Relaxed structures from a DFT study of interstitial H near the interface of amorphous La2O3 on amorphous SiO2

They can include metastable forms and reference structures, such as a clean host or a free molecule. Learned potentials proposed many of the starting structures, and made any amorphous part.

A periodic cell (HLa36O124Si35, charge -2, net moment 1 μB), relaxed in r2SCAN:
196
Lattice="11 0 0 0 11 0 0 0 26.0342" pbc="T T T"
Si 1.359 3.892 0.037
La 4.877 10.439 0.101
O 5.705 8.089 0.224
O 0.943 8.197 0.328
La 1.311 0.863 0.472
O 7.381 10.836 0.502
O 9.949 0.415 0.782
La 8.707 2.988 0.767
O 2.719 3.336 0.8
O 0.107 3.277 0.855
La 10.317 6.444 0.917
O 2.976 10.435 1.083
La 2.815 7.007 1.407
O 6.135 3.273 1.469
O 8.802 4.96 2.167
O 5.37 10.552 2.4
O 9.503 8.239 2.537
La 7.241 9.018 2.472
O 0.901 6.106 2.571
La 6.472 5.349 2.727
O 8.616 2.019 2.801
O 1.234 0.907 2.855
O 4.103 5.654 2.891
La 10.041 0.04 3.294
La 2.725 3.734 3.336
La 6.328 1.562 3.437
O 2.805 8.264 3.361
La 3.084 10.626 3.506
O 4 1.994 3.852
O 6.369 7.506 3.924
La 0.154 7.535 4.231
La 9.591 3.854 4.262
O 6.944 3.971 4.378
O 7.886 10.273 4.362
O 0.35 9.813 4.843
O 0.997 3.577 4.864
La 4.059 7.113 4.954
O 10.042 1.616 5.058
O 3.668 4.819 5.609
O 10.099 5.721 5.629
O 6.313 1.522 5.754
La 1.179 1.425 5.918
O 1.836 7.299 5.995
O 2.886 10.724 6.016
La 7.414 8.475 6.086
La 5.576 3.675 6.289
La 8.402 0.978 6.51
H 6.814 6.077 6.526
La 1.467 5.082 6.71
O 5.2 8.293 6.754
La 1.141 9.275 7.076
O 8.511 3.221 7.444
O 9.441 8.143 7.439
O 10.652 0.298 7.705
O 7.398 10.216 7.688
La 4.751 10.502 7.686
O 1.565 2.821 7.75
La 8.937 5.765 7.813
O 5.013 1.801 8.355
O 5.56 4.558 8.587
O 10.959 5.218 8.565
O 2.717 9.608 8.616
O 2.789 5.552 8.821
La 4.75 6.804 9.066
La 10.614 2.831 9.166
La 9.342 9.805 9.175
La 6.992 2.845 9.294
La 3.353 3.118 9.302
O 5.122 9.168 9.814
O 8.935 1.369 10.021
O 8.586 4.484 10.056
La 1.152 6.131 10.431
O 0.219 8.726 10.525
O 1.157 3.718 10.698
O 2.655 1.247 10.801
La 2.794 9.822 10.841
O 3.144 7.281 11.144
O 6.001 6.575 11.182
O 8.534 9.938 11.469
O 6.551 2.434 11.634
O 4.169 3.821 11.586
La 6.41 8.872 11.609
La 8.033 5.424 11.989
La 8.576 1.189 12.238
O 4.862 10.564 12.41
La 2.047 2.586 12.474
Si 5.409 3.215 12.465
La 10.279 8.779 12.632
O 10.694 6.285 12.654
La 4.26 6.136 12.788
O 0.043 1.483 13.008
O 1.584 9.731 13.106
O 8.895 3.461 13.214
O 6.024 4.484 13.24
O 1.959 5.042 13.249
O 4.639 2.104 13.428
O 8.194 7.615 13.365
Si 4.781 0.49 13.695
Si 0.591 5.648 13.844
O 5.678 7.781 13.904
O 9.552 10.717 14.069
Si 10.643 0.83 14.447
O 3.407 0.204 14.519
Si 2.091 10.244 14.53
O 6.162 0.338 14.589
Si 7.135 7.766 14.58
Si 9.475 3.551 14.701
O 10.748 4.575 14.746
O 0.978 6.88 14.911
O 0.936 0.183 15.232
O 9.97 2.098 15.279
O 3.55 6.407 15.439
O 2.518 8.949 15.436
O 7.402 9.139 15.431
O 8.279 4.093 15.689
O 7.402 6.597 15.692
Si 2.241 7.404 15.755
Si 6.738 10.522 15.87
O 5.648 4.756 16.198
Si 7.248 5.145 16.342
Si 4.249 5.44 16.592
O 7.823 0.404 16.695
O 3.114 4.333 16.943
O 5.466 10.258 16.853
O 2.094 7.332 17.377
O 0.986 2.897 17.723
O 7.616 5.183 17.945
O 4.496 6.41 17.87
Si 8.299 1.166 18.023
O 9.909 1.342 18.114
O 7.581 2.609 18.162
Si 2.389 3.56 18.16
Si 3.351 7.437 18.407
Si 5.206 9.897 18.393
O 3.938 8.919 18.514
O 3.424 2.409 18.617
Si 10.769 2.562 18.742
O 9.778 3.843 18.898
Si 8.154 3.962 18.857
O 6.552 9.189 19.004
O 4.851 0.249 19.217
O 7.874 0.384 19.366
O 1.965 4.564 19.373
Si 3.783 1.321 19.755
O 2.887 6.957 19.853
Si 7.611 9.935 19.987
O 2.444 0.545 20.228
O 0.386 2.185 20.204
O 9.055 9.221 20.21
O 7.629 4.078 20.38
Si 2.522 5.544 20.532
O 4.425 2.164 20.983
Si 1.121 1.009 21.059
O 3.859 4.818 21.065
O 0.067 10.799 21.131
O 0.319 8.199 21.198
Si 10.261 9.416 21.304
O 6.815 10.115 21.37
O 1.497 5.935 21.733
Si 4.411 3.529 21.852
Si 7.47 3.815 21.962
O 2.847 8.113 22.23
O 5.893 3.865 22.346
Si 1.332 7.487 22.255
O 8.032 2.356 22.423
O 1.656 1.533 22.491
O 9.539 9.437 22.735
O 8.175 4.997 22.779
Si 6.294 10.098 22.87
O 4.741 9.699 23.054
O 3.504 3.324 23.171
Si 3.863 8.383 23.443
O 6.38 0.571 23.521
O 7.163 9.036 23.717
Si 7.575 1.652 23.833
Si 2.463 2.177 23.757
O 4.896 7.196 23.781
O 0.817 7.764 23.753
O 8.989 7.135 23.939
Si 8.745 8.71 23.919
Si 8.323 5.678 24.243
O 8.81 0.83 24.503
O 1.36 2.981 24.643
O 0.95 10.336 24.705
O 3.378 1.312 24.761
O 3.038 8.679 24.814
O 7.014 2.728 24.856
O 6.872 5.964 24.941
Si 1.332 8.829 24.949
O 9.228 4.909 25.278
Si 5.521 6.823 25.268
O 9.176 9.299 25.353
La 4.872 3.472 25.707
Si 8.827 10.832 25.84
O 1.371 5.465 25.888
O 4.55 5.757 25.981

A periodic cell (HLa36O124Si35, charge +1), relaxed in r2SCAN:
196
Lattice="11 0 0 0 11 0 0 0 26.0342" pbc="T T T"
Si 1.434 3.912 0.008
O 4.677 5.78 0.133
La 4.886 10.495 0.07
O 5.723 8.149 0.265
O 0.977 8.247 0.336
La 1.353 0.908 0.479
O 7.433 10.866 0.592
La 10.49 6.427 0.671
O 9.982 0.463 0.846
La 8.747 2.98 0.764
O 2.753 3.317 0.811
O 0.128 3.443 0.85
O 2.989 10.482 1.113
La 2.878 7.1 1.401
O 6.151 3.28 1.469
O 8.806 5.099 2.336
O 9.323 7.738 2.427
La 7.223 8.956 2.433
O 5.37 10.588 2.427
O 0.993 6.135 2.48
H 8.911 6.072 2.555
La 6.268 5.333 2.719
O 8.613 2.154 2.862
O 1.304 1.053 2.968
O 4.007 5.665 2.956
La 10.065 0.145 3.328
La 2.544 3.791 3.322
La 6.317 1.576 3.36
O 2.841 8.324 3.38
La 3.113 10.644 3.511
O 6.313 7.484 3.965
O 4.051 2.247 4.077
La 0.116 7.474 4.133
O 8.002 10.144 4.309
La 9.39 3.852 4.518
O 6.82 4.108 4.5
O 0.332 9.74 4.736
O 0.84 3.682 4.933
La 3.975 7.099 4.983
O 10.051 1.592 5.105
O 3.475 4.86 5.621
O 9.846 5.878 5.637
O 6.413 1.466 5.654
La 1.191 1.519 5.88
O 1.739 7.295 5.982
La 7.406 8.494 6.046
O 2.924 10.742 6.019
La 5.241 3.429 6.136
La 8.429 0.956 6.587
La 1.383 5.13 6.798
O 5.238 8.144 6.843
La 1.258 9.357 6.989
O 8.741 3.181 7.45
O 7.288 10.238 7.608
O 10.618 0.07 7.658
La 4.812 10.458 7.745
O 1.435 2.801 7.778
O 8.869 7.952 7.824
La 8.736 5.658 7.855
O 6.218 4.936 8.092
O 4.973 1.98 8.247
O 2.766 9.614 8.638
O 10.87 5.292 8.653
O 2.865 5.425 8.854
La 4.791 6.811 9.061
La 10.512 2.901 9.25
La 6.957 2.959 9.218
La 9.328 9.78 9.197
La 3.154 2.972 9.383
O 5.179 9.153 9.803
O 8.815 1.339 9.934
O 8.567 4.468 10.13
La 1.167 6.117 10.481
O 0.107 8.585 10.547
O 1.133 3.695 10.75
O 2.596 1.215 10.864
La 2.787 9.795 10.882
O 6.14 6.581 11.106
O 3.199 7.287 11.156
O 8.482 9.832 11.426
O 6.495 2.42 11.534
O 4.14 3.818 11.524
La 6.347 8.861 11.706
La 8.015 5.351 12.131
La 8.497 1.153 12.187
Si 5.365 3.181 12.4
O 4.788 10.53 12.43
La 1.987 2.58 12.579
O 10.654 6.264 12.647
La 10.261 8.759 12.698
La 4.237 6.101 12.822
O 10.989 1.46 12.986
O 1.545 9.701 13.075
O 8.827 3.364 13.231
O 5.991 4.443 13.186
O 1.937 5.059 13.214
O 4.598 2.085 13.372
O 8.171 7.589 13.359
Si 4.716 0.479 13.709
Si 0.561 5.633 13.842
O 5.671 7.703 13.904
O 9.459 10.72 14.002
Si 10.572 0.8 14.426
O 3.309 0.236 14.49
Si 2.036 10.213 14.514
O 6.085 0.324 14.604
Si 7.126 7.741 14.604
Si 9.438 3.499 14.713
O 10.73 4.507 14.679
O 0.94 6.853 14.913
O 0.841 0.104 15.199
O 9.942 2.058 15.288
O 3.514 6.375 15.426
O 2.502 8.917 15.385
O 7.366 9.148 15.386
O 8.26 4.094 15.675
O 7.425 6.589 15.708
Si 2.215 7.381 15.758
Si 6.705 10.52 15.886
O 5.637 4.775 16.183
Si 7.238 5.138 16.37
Si 4.232 5.438 16.607
O 7.807 0.408 16.675
O 5.464 10.223 16.885
O 3.107 4.332 16.97
O 2.08 7.341 17.374
O 0.982 2.902 17.74
O 4.483 6.433 17.859
Si 8.296 1.151 18.019
O 7.605 5.16 17.962
O 9.905 1.339 18.099
O 7.571 2.591 18.177
Si 2.39 3.549 18.192
Si 3.332 7.445 18.419
Si 5.201 9.882 18.436
O 3.914 8.928 18.541
O 3.429 2.395 18.627
Si 10.763 2.55 18.754
O 9.766 3.826 18.925
Si 8.145 3.94 18.881
O 6.534 9.161 19.06
O 4.87 0.247 19.244
O 7.887 0.343 19.348
O 1.98 4.536 19.422
Si 3.795 1.318 19.771
O 2.869 6.949 19.86
Si 7.622 9.913 20.006
O 2.461 0.537 20.248
O 0.382 2.161 20.212
O 9.061 9.195 20.248
O 7.61 4.064 20.404
Si 2.535 5.539 20.56
O 4.433 2.173 21
Si 1.129 0.994 21.062
O 3.887 4.838 21.101
O 0.341 8.187 21.225
O 0.079 10.783 21.158
Si 10.277 9.4 21.322
O 6.862 10.14 21.409
O 1.532 5.936 21.784
Si 4.425 3.535 21.866
Si 7.471 3.827 21.985
Si 1.363 7.493 22.274
O 2.879 8.124 22.264
O 5.901 3.856 22.41
O 1.669 1.517 22.502
O 8.052 2.38 22.477
O 8.172 5.033 22.793
O 9.581 9.413 22.776
Si 6.355 10.074 22.905
O 4.804 9.678 23.116
O 3.518 3.319 23.197
Si 3.886 8.386 23.479
O 6.45 0.53 23.606
Si 2.483 2.153 23.75
O 7.208 8.983 23.745
O 0.852 7.805 23.782
Si 7.608 1.662 23.872
O 4.856 7.164 23.882
Si 8.796 8.704 23.966
O 9.07 7.126 24.082
Si 8.323 5.682 24.261
O 8.86 0.898 24.589
O 1.381 2.94 24.67
O 3.405 1.303 24.776
O 3.064 8.749 24.845
O 0.961 10.397 24.754
O 7.029 2.721 24.914
Si 1.365 8.89 24.949
O 6.889 5.995 24.967
O 9.19 4.862 25.305
Si 5.558 6.853 25.338
O 9.209 9.338 25.396
La 4.898 3.511 25.642
O 1.544 5.477 25.789
Si 8.864 10.864 25.889

A periodic cell (HLa36O124Si35, net moment 1 μB), relaxed in r2SCAN:
196
Lattice="11 0 0 0 11 0 0 0 26.0342" pbc="T T T"
Si 1.38 3.836 0.078
O 5.62 8.148 0.207
O 0.883 8.124 0.332
La 1.242 0.806 0.467
O 7.291 10.893 0.5
O 9.87 0.404 0.839
La 8.636 2.965 0.783
O 2.722 3.251 0.845
La 10.383 6.254 0.85
O 0.077 3.341 0.903
O 2.914 10.354 1.066
La 2.815 7.054 1.407
O 6.138 3.354 1.56
O 8.816 4.951 2.173
La 6.971 9.116 2.361
O 5.278 10.662 2.373
O 9.404 8.157 2.463
O 0.915 6.025 2.625
O 1.222 0.874 2.869
O 8.608 2.054 2.869
La 6.545 5.381 2.886
O 4.144 5.741 2.896
H 8.994 7.676 3.232
La 10.01 0.051 3.33
La 2.793 3.824 3.333
O 2.673 8.268 3.423
La 6.334 1.579 3.481
La 3.075 10.627 3.479
O 6.24 7.651 3.958
O 4.023 2.11 4.076
La 9.79 3.886 4.169
O 7.82 10.321 4.213
La 0.324 7.502 4.327
O 6.936 4.025 4.582
O 1.103 3.548 4.873
O 0.321 9.791 4.912
La 4.029 7.159 4.987
O 10.131 1.651 5.054
O 3.63 4.908 5.583
O 10.313 5.591 5.724
O 6.3 1.416 5.809
La 1.253 1.466 5.859
La 7.387 8.617 5.994
O 3.018 10.635 5.962
O 1.847 7.34 6.153
La 5.357 3.504 6.27
La 8.47 1.066 6.527
La 1.496 5.054 6.81
O 5.261 8.14 6.878
La 1.333 9.432 7.115
O 8.735 3.117 7.611
O 10.599 0.142 7.698
La 8.872 5.639 7.692
O 7.409 10.349 7.681
La 4.891 10.578 7.686
O 1.498 2.75 7.783
O 8.87 7.938 7.754
O 6.292 4.954 8.069
O 5.028 2.031 8.339
O 10.951 5.256 8.647
O 2.789 10.128 8.685
O 2.961 5.36 8.882
La 4.885 6.78 9.027
La 9.302 9.801 9.145
La 10.556 2.863 9.267
La 7.03 3 9.314
La 3.17 2.898 9.458
O 5.174 9.145 9.781
O 8.87 1.375 10.063
O 8.621 4.53 10.161
La 1.214 6.092 10.467
O 0.193 8.568 10.506
O 1.161 3.681 10.795
La 2.867 9.834 10.898
O 2.647 1.235 11.038
O 6.172 6.578 11.111
O 3.232 7.302 11.126
O 8.523 9.817 11.415
O 6.531 2.427 11.615
O 4.177 3.827 11.575
La 6.383 8.864 11.664
La 8.071 5.367 12.144
La 8.512 1.131 12.254
O 4.872 10.573 12.413
Si 5.398 3.202 12.463
La 10.315 8.76 12.644
La 1.996 2.615 12.664
O 10.665 6.262 12.66
La 4.274 6.125 12.786
O 0.009 1.439 13.014
O 1.588 9.683 13.096
O 8.863 3.363 13.25
O 6.026 4.473 13.232
O 1.972 5.102 13.213
O 4.63 2.108 13.443
O 8.202 7.627 13.359
Si 4.769 0.492 13.71
Si 0.585 5.639 13.844
O 5.692 7.744 13.884
O 9.523 10.666 14.051
O 3.382 0.189 14.501
Si 10.616 0.773 14.453
Si 2.085 10.198 14.528
O 6.151 0.327 14.592
Si 7.144 7.757 14.589
Si 9.482 3.484 14.724
O 10.793 4.474 14.675
O 0.949 6.846 14.931
O 0.913 0.119 15.219
O 9.967 2.036 15.307
O 3.537 6.358 15.427
O 2.526 8.9 15.414
O 7.37 9.13 15.437
O 8.315 4.093 15.696
O 7.425 6.568 15.665
Si 2.235 7.36 15.763
Si 6.715 10.518 15.892
O 5.66 4.742 16.182
Si 7.258 5.13 16.351
Si 4.248 5.399 16.592
O 7.806 0.394 16.709
O 3.122 4.279 16.935
O 5.433 10.262 16.855
O 2.09 7.292 17.379
O 0.969 2.87 17.723
O 7.615 5.178 17.948
O 4.489 6.376 17.863
Si 8.275 1.158 18.045
O 9.886 1.326 18.138
O 7.567 2.608 18.167
Si 2.373 3.536 18.164
Si 3.348 7.402 18.412
Si 5.175 9.883 18.396
O 3.919 8.891 18.497
O 3.396 2.392 18.661
Si 10.754 2.547 18.754
O 9.768 3.832 18.907
Si 8.146 3.956 18.869
O 6.528 9.18 18.992
O 4.811 0.222 19.233
O 1.937 4.57 19.344
O 7.83 0.383 19.385
Si 3.746 1.29 19.787
O 2.903 6.928 19.866
Si 7.568 9.927 19.993
O 0.374 2.177 20.216
O 9.009 9.221 20.24
O 2.406 0.51 20.255
O 7.614 4.078 20.39
Si 2.486 5.52 20.528
O 4.383 2.114 21.034
Si 1.086 0.994 21.077
O 3.782 4.756 21.102
O 0.276 8.2 21.204
O 0.013 10.802 21.175
Si 10.215 9.413 21.328
O 6.745 10.091 21.367
O 1.453 5.928 21.717
Si 4.371 3.488 21.885
Si 7.428 3.838 21.969
Si 1.29 7.474 22.242
O 2.799 8.121 22.226
O 5.853 3.861 22.351
O 1.625 1.52 22.513
O 8.002 2.393 22.47
O 8.098 5.046 22.788
O 9.507 9.405 22.771
Si 6.26 10.077 22.874
O 4.699 9.707 23.114
O 3.505 3.275 23.242
Si 3.813 8.374 23.438
O 6.373 0.547 23.534
O 7.119 8.997 23.713
Si 2.438 2.134 23.779
O 4.855 7.194 23.772
O 0.778 7.716 23.753
Si 7.529 1.665 23.854
Si 8.701 8.698 23.955
O 8.967 7.126 24.058
Si 8.257 5.674 24.269
O 8.78 0.886 24.554
O 1.34 2.913 24.703
O 0.868 10.282 24.748
O 3.321 1.224 24.779
O 2.98 8.657 24.815
O 6.925 2.706 24.898
O 6.813 5.968 24.989
Si 1.271 8.773 24.952
O 9.15 4.838 25.272
Si 5.468 6.856 25.267
O 9.088 9.328 25.387
La 4.871 3.552 25.762
O 1.45 5.41 25.908
Si 8.752 10.858 25.86
O 4.481 5.81 25.989
La 4.744 10.508 25.987

A periodic cell (HLa36O124Si35, net moment 1 μB), relaxed in r2SCAN:
196
Lattice="11 0 0 0 11 0 0 0 26.0342" pbc="T T T"
La 4.846 10.576 0.037
O 4.634 5.741 0.121
O 0.906 8.172 0.345
O 5.68 8.104 0.376
La 1.377 0.87 0.475
O 7.419 10.88 0.602
O 9.976 0.477 0.842
La 8.692 3.038 0.808
O 2.711 3.296 0.803
La 10.509 6.232 0.757
O 0.105 3.522 0.859
O 2.969 10.322 1.121
La 2.923 7.207 1.35
O 6.265 3.469 1.509
O 8.866 5.044 2.252
O 1.105 6.117 2.51
O 9.377 7.844 2.519
La 7.109 9.16 2.496
La 6.447 5.502 2.646
O 5.348 10.603 2.577
H 9.018 6.985 2.814
O 1.302 1.02 2.898
O 8.539 2.095 2.924
O 4.126 5.824 2.949
La 2.634 4.031 3.23
La 10.086 0.216 3.324
La 6.189 1.77 3.288
O 2.745 8.325 3.423
La 3.1 10.627 3.494
O 6.393 7.605 4.02
O 3.859 2.349 4.234
La 0.378 7.557 4.192
La 9.477 3.999 4.342
O 8.101 10.164 4.409
O 6.844 4.238 4.47
O 0.409 9.817 4.747
O 0.95 3.901 4.834
La 4.083 7.204 5
O 10.245 1.728 5.055
O 6.415 1.58 5.584
La 1.463 1.724 5.617
O 9.856 5.979 5.61
O 3.582 5.047 5.672
O 3.016 10.767 6.012
O 1.804 7.431 6.092
La 7.526 8.486 6.081
La 5.318 3.554 6.157
La 8.462 1.005 6.38
La 1.473 5.212 6.813
O 5.338 8.177 6.875
La 1.285 9.564 7.024
O 8.757 3.121 7.521
O 1.584 2.82 7.647
O 7.4 10.331 7.576
La 4.884 10.483 7.743
O 10.583 0.21 7.794
La 8.792 5.639 7.86
O 8.862 7.941 7.948
O 6.263 4.956 8.085
O 5.051 1.996 8.259
O 10.922 5.222 8.618
O 2.829 9.713 8.645
O 2.907 5.399 8.878
La 10.608 2.715 9.073
La 4.847 6.814 9.054
La 7.035 2.943 9.243
La 9.285 9.865 9.214
La 3.21 2.943 9.356
O 5.261 9.132 9.78
O 8.886 1.377 10.047
O 8.537 4.551 10.135
La 1.176 6.022 10.475
O 0.195 8.696 10.596
O 1.14 3.635 10.689
O 2.586 1.191 10.834
La 2.709 9.761 10.886
O 6.11 6.587 11.142
O 3.183 7.278 11.148
O 4.15 3.798 11.519
O 8.48 9.854 11.469
O 6.51 2.4 11.562
La 6.341 8.879 11.719
La 8.02 5.361 12.134
La 8.527 1.172 12.254
Si 5.37 3.167 12.407
O 4.739 10.508 12.445
La 1.985 2.562 12.531
O 10.633 6.256 12.639
La 10.276 8.774 12.701
La 4.246 6.1 12.797
O 0.012 1.462 13.052
O 1.54 9.73 13.13
O 5.984 4.431 13.198
O 1.912 5.049 13.172
O 8.835 3.385 13.268
O 4.589 2.07 13.374
O 8.168 7.602 13.374
Si 4.705 0.466 13.716
Si 0.551 5.631 13.825
O 5.662 7.702 13.923
O 9.492 10.71 14.066
O 3.328 0.232 14.548
Si 10.594 0.801 14.488
O 6.094 0.306 14.588
Si 7.12 7.74 14.612
Si 2.044 10.225 14.566
Si 9.449 3.511 14.746
O 10.736 4.524 14.706
O 0.946 6.861 14.881
O 0.863 0.118 15.274
O 9.945 2.068 15.327
O 3.505 6.36 15.416
O 2.505 8.913 15.421
O 7.358 9.137 15.418
O 8.269 4.093 15.717
O 7.417 6.581 15.714
Si 2.211 7.37 15.751
Si 6.689 10.514 15.889
O 5.628 4.76 16.175
Si 7.224 5.134 16.378
Si 4.219 5.418 16.593
O 7.774 0.411 16.693
O 5.435 10.229 16.875
O 3.095 4.308 16.95
O 2.06 7.299 17.367
O 0.942 2.913 17.716
O 4.467 6.408 17.852
Si 8.257 1.147 18.043
O 7.56 5.16 17.977
O 9.866 1.339 18.108
O 7.531 2.584 18.209
Si 2.358 3.542 18.171
Si 3.315 7.42 18.409
Si 5.167 9.873 18.421
O 3.887 8.907 18.51
O 3.377 2.373 18.613
Si 10.727 2.561 18.736
O 9.731 3.836 18.907
Si 8.108 3.942 18.894
O 6.5 9.156 19.047
O 4.817 0.229 19.236
O 7.856 0.329 19.369
O 1.958 4.543 19.392
Si 3.739 1.298 19.762
O 2.867 6.938 19.858
Si 7.576 9.895 20.02
O 2.401 0.516 20.231
O 0.355 2.179 20.188
O 9.011 9.168 20.266
O 7.592 4.076 20.418
Si 2.506 5.528 20.55
Si 1.07 0.993 21.039
O 4.372 2.149 20.991
O 3.839 4.809 21.106
O 0.001 10.798 21.116
O 0.337 8.214 21.224
Si 10.239 9.398 21.329
O 6.79 10.103 21.411
O 1.484 5.933 21.752
Si 4.375 3.503 21.872
Si 7.433 3.834 22
Si 1.343 7.485 22.273
O 2.878 8.076 22.287
O 5.857 3.81 22.393
O 1.59 1.517 22.478
O 8.048 2.401 22.485
O 8.075 5.07 22.801
O 9.556 9.426 22.784
Si 6.311 10.085 22.923
O 3.469 3.281 23.196
O 4.76 9.685 23.164
Si 3.869 8.362 23.518
O 6.414 0.564 23.576
Si 2.417 2.128 23.733
O 0.804 7.774 23.768
O 7.185 9.026 23.774
Si 7.598 1.669 23.876
O 4.891 7.186 23.924
O 9.041 7.143 24.047
Si 8.772 8.719 23.984
Si 8.307 5.702 24.271
O 8.835 0.863 24.564
O 3.304 1.221 24.725
O 1.327 2.916 24.665
O 0.913 10.342 24.778
O 7.04 2.73 24.921
O 3 8.678 24.86
Si 1.3 8.829 24.967
O 6.925 6.036 25.064
O 9.218 4.842 25.238
Si 5.546 6.831 25.4
O 9.187 9.342 25.415
La 4.883 3.386 25.713
O 1.552 5.466 25.762
Si 8.85 10.875 25.895
Si 1.42 3.903 26.02

A periodic cell (HLa36O124Si35, net moment 1 μB), relaxed in r2SCAN:
196
Lattice="11 0 0 0 11 0 0 0 26.0342" pbc="T T T"
Si 1.36 3.932 0.021
O 4.601 5.788 0.065
La 4.9 10.474 0.085
O 5.664 8.167 0.17
O 0.987 8.284 0.292
La 1.344 0.913 0.487
O 7.439 10.802 0.595
La 10.381 6.618 0.746
O 9.988 0.438 0.811
La 8.741 2.949 0.757
O 2.728 3.402 0.794
O 0.123 3.311 0.865
O 2.988 10.471 1.106
La 2.82 7.069 1.382
O 6.119 3.235 1.488
H 8.41 5.891 2.063
O 8.847 5.005 2.288
La 7.248 8.845 2.408
O 5.373 10.519 2.433
O 0.885 6.2 2.476
O 9.597 8.42 2.571
O 8.596 2.067 2.832
La 6.228 5.234 2.832
O 3.974 5.685 2.939
O 1.321 1.014 2.967
La 2.589 3.749 3.305
La 10.028 10.987 3.288
La 6.356 1.457 3.409
O 2.731 8.294 3.396
La 3.11 10.611 3.499
O 4.11 2.268 4.037
O 6.327 7.437 4.062
La 0.178 7.55 4.185
La 9.489 3.834 4.4
O 7.92 10.226 4.378
O 6.947 3.978 4.599
O 0.901 3.624 4.907
O 0.379 9.837 4.867
La 3.968 7.123 4.995
O 10.034 1.578 5.064
O 3.529 4.878 5.61
O 9.962 5.797 5.649
O 6.233 1.311 5.757
La 1.151 1.453 5.831
La 7.372 8.52 6.048
O 2.978 10.716 5.989
O 1.78 7.323 6.081
La 5.258 3.397 6.155
La 8.391 0.952 6.507
La 1.397 5.096 6.773
O 5.208 8.169 6.865
La 1.286 9.391 7.058
O 8.716 3.115 7.515
O 10.57 0.113 7.69
O 7.329 10.262 7.677
La 4.831 10.549 7.681
O 1.452 2.766 7.753
La 8.765 5.624 7.791
O 8.861 7.928 7.777
O 6.238 4.947 8.081
O 4.979 2.01 8.294
O 10.884 5.244 8.622
O 2.76 9.911 8.664
O 2.875 5.402 8.853
La 4.813 6.79 9.035
La 10.521 2.835 9.21
La 6.976 2.97 9.243
La 9.287 9.788 9.166
La 3.135 2.952 9.393
O 5.149 9.134 9.807
O 8.829 1.348 10.01
O 8.57 4.5 10.13
La 1.155 6.094 10.451
O 0.099 8.538 10.513
O 1.119 3.677 10.751
O 2.621 1.231 10.937
La 2.849 9.822 10.885
O 6.136 6.573 11.102
O 3.186 7.285 11.128
O 8.487 9.822 11.424
O 4.144 3.829 11.534
O 6.504 2.436 11.565
La 6.357 8.855 11.677
La 8.024 5.348 12.123
La 8.489 1.143 12.218
Si 5.366 3.197 12.418
O 4.839 10.558 12.421
La 1.975 2.597 12.596
O 10.649 6.256 12.652
La 10.275 8.752 12.658
La 4.237 6.114 12.786
O 10.985 1.448 12.995
O 1.554 9.697 13.071
O 8.832 3.367 13.244
O 5.989 4.461 13.204
O 1.946 5.075 13.205
O 4.601 2.102 13.396
O 8.178 7.595 13.357
Si 4.736 0.494 13.706
Si 0.568 5.633 13.836
O 5.673 7.716 13.892
O 9.48 10.691 14.024
Si 10.583 0.785 14.433
O 3.334 0.216 14.483
Si 2.05 10.208 14.505
O 6.102 0.341 14.608
Si 7.127 7.748 14.591
Si 9.456 3.495 14.717
O 10.761 4.487 14.676
O 0.945 6.846 14.916
O 0.867 0.109 15.201
O 9.949 2.048 15.293
O 3.526 6.368 15.416
O 2.513 8.909 15.378
O 7.36 9.147 15.393
O 8.293 4.107 15.69
O 7.421 6.593 15.701
Si 2.227 7.373 15.747
Si 6.718 10.53 15.883
O 5.655 4.765 16.188
Si 7.253 5.144 16.369
Si 4.249 5.434 16.595
O 7.832 0.418 16.655
O 5.484 10.254 16.897
O 3.125 4.327 16.964
O 2.091 7.333 17.364
O 0.998 2.898 17.735
O 4.5 6.435 17.844
Si 8.308 1.166 18
O 7.616 5.175 17.965
O 9.917 1.344 18.1
O 7.589 2.608 18.156
Si 2.402 3.551 18.187
Si 3.347 7.444 18.403
Si 5.204 9.893 18.439
O 3.921 8.93 18.517
O 3.438 2.398 18.633
Si 10.775 2.557 18.748
O 9.784 3.839 18.903
Si 8.161 3.949 18.876
O 6.53 9.169 19.075
O 4.861 0.246 19.26
O 7.873 0.362 19.32
O 1.984 4.545 19.407
Si 3.792 1.323 19.785
O 2.888 6.949 19.844
Si 7.625 9.941 19.999
O 0.382 2.174 20.211
O 9.068 9.227 20.219
O 2.453 0.547 20.255
O 7.644 4.051 20.405
Si 2.539 5.545 20.549
O 4.431 2.178 21.01
Si 1.126 1.013 21.076
O 3.887 4.839 21.09
O 0.329 8.197 21.183
O 0.075 10.801 21.172
Si 10.272 9.414 21.31
O 6.895 10.196 21.408
O 1.522 5.949 21.757
Si 4.431 3.545 21.87
Si 7.49 3.794 21.988
Si 1.348 7.509 22.242
O 2.857 8.145 22.211
O 5.914 3.866 22.386
O 1.667 1.556 22.502
O 8.026 2.322 22.454
O 8.232 4.949 22.821
O 9.565 9.4 22.753
Si 6.339 10.088 22.887
O 4.79 9.678 23.021
O 3.522 3.345 23.198
Si 3.871 8.402 23.425
O 6.397 0.532 23.617
O 0.837 7.834 23.743
O 7.191 8.999 23.724
Si 2.47 2.197 23.762
O 4.818 7.165 23.819
Si 7.588 1.632 23.87
Si 8.772 8.687 23.939
O 9.022 7.11 24.024
Si 8.302 5.662 24.275
O 8.826 0.831 24.565
O 1.36 2.998 24.652
O 0.946 10.43 24.712
O 3.381 1.344 24.79
O 3.053 8.79 24.781
O 7.042 2.716 24.9
O 6.812 5.949 24.859
Si 1.361 8.926 24.904
Si 5.516 6.843 25.284
O 9.164 4.924 25.381
O 9.211 9.288 25.376
La 4.899 3.512 25.666
O 1.362 5.507 25.841
Si 8.864 10.816 25.884
